| Crystal | Symmetry | Functional | Result |
|---|---|---|---|
| Cl4OU | #87 | r2SCAN+rVV10 | bulk modulus 22 GPa |
| V2ReRu | P4/mmm | r²SCAN | mean Bader charge (V) 1.09 e; mean Bader charge (Re) -1.10 e; mean Bader charge (Ru) -1.08 e |
| Ge2Pd3Sc | #12 | r²SCAN | nearest neighbours (Pd–Ge) 2.40 Å; nearest neighbours (Sc–Pd) 2.89 Å; nearest neighbours (Sc–Ge) 2.93 Å |
| PaS6Sr2Tl3 | #12 | r2SCAN+rVV10 | gap slope with pressure -44.6 meV/GPa; calculated gap slope with log volume 1.85 eV; calculated least direct gap slope with log volume 1.41 eV; hydrostatic bulk modulus 41.5 GPa |
| ordered Rb0.5K0.5PbBi | #44 | r2SCAN+rVV10 | mean Bader charge (Rb) 0.71 e; mean Bader charge (K) 0.76 e; mean Bader charge (Pb) -0.17 e; mean Bader charge (Bi) -0.57 e |
| C13H24N2O | P2/c | HSE | calculated least direct gap 6.21 eV; calculated band gap with spin-orbit coupling 6.17 eV |
| AlCu2LaSi | #129 | r²SCAN | volume 17.8 Å³/atom |
| Cl3F3In2Np | #38 | r²SCAN | electron density of states mass 22 m_e; effective density of conduction states at 300 K 2.5e+21 per cm³; distance to the next conduction band of its spin 0.00 eV; distance to the conduction bottom of the other spin 0.97 eV; hole mass 0.71 m_e; hole mass within layers 0.64 m_e |